Computed values

Formula & System & Functional & RI at 589 nm (incl. excitons) \\
\hline
thortveitite-type indium disilicate & -1% uniaxial strain along [001] & HSE06+BSE & 1.885 \\